crystal; space group; system; theory; remark; result
L21 ScPd2In; -; (100) slab, 2 Pd termination above ScIn; r2SCAN; -; work function 4.55 eV
ZrSiO4; -; C migration by the interstitial mechanism, zircon-type, charge -2; r2SCAN; this method missed its lab check; migration barrier (along [1 0 0]) 1.57 eV
tetragonal rutile SnO2; -; N-Sb pair (N(O)–Sb(Sn)); HSE06; "N_O–Sb_Sn(+6) may not be converged; the host may rearrange around N_O–Sb_Sn(+6)"; "metastable transition level above valence band (+6/+5) 0.93 eV; metastable transition level below conduction band (+6/+5) 1.91 eV"
Ag4Bi2O5; Pnna; (101) slab, BiO termination above O; r2SCAN; -; "outer atoms move out from slab middle (O) -0.14 Å; outer atoms move out from slab middle (Bi) -0.16 Å"
CsCeF5; P2_1/c; (10-1) slab, 3 F termination above 2 F, F, CsCeF3, Cs2Ce2F2, CsCeF3, F, 2 F and 2 F; r2SCAN; -; surface energy 0.29 J/m2
Pr4Bi3; I-43d; (100) surface, ending in half a plane of Pr over Bi; r2SCAN+rVV10; -; work function 3.03 eV
Mg2CdSeS2; Cmc2_1; In dopant on a Cd site (In(Cd)); r2SCAN+rVV10 with HSE06 band edges; further charges may be stable; "unpaired electrons (charge +1) 0.00; unpaired electrons (charge 0) 1"
LiGaSi2O6; C2/c; -; r2SCAN with HSE06 band edges; "only lower bounds; The perfect crystal gains by a distortion that a defect or a carrier set off in another calculation, so it is probably unstable at 0 K, and these numbers are for the undistorted form"; "p type limit above valence band 1.58 eV; n type limit below conduction band 1.57 eV"